gaseous LuF3 (name: lutetium trifluoride) was studied in ωB97M-V//ωB97X-D3(BJ), where its contribution of lutetium 6s atomic orbitals to the molecular orbital holding the excess electron in the relaxed anion equals 52 %, its contribution of lutetium 5d atomic orbitals to the molecular orbital holding the excess electron in the relaxed anion equals 12 %, its added-electron orbital character not attributable to occupied free-atom shells (geometry-optimized anion) equals 32 % and its rms radius of the anion orbital holding the extra electron after geometry relaxation equals 2.4 angstrom.
Within ωB97M-V//ωB97X-D3(BJ), gaseous LuOF (name: fluorooxolutetium) is found to have a contribution of lutetium 6s atomic orbitals to the molecular orbital holding the excess electron in the relaxed anion of 63 %, a contribution of lutetium 5d atomic orbitals to the molecular orbital holding the excess electron in the relaxed anion of 6 %, an added-electron orbital character not attributable to occupied free-atom shells (geometry-optimized anion) of 27 % and an rms radius of the anion orbital holding the extra electron after geometry relaxation of 2.4 angstrom.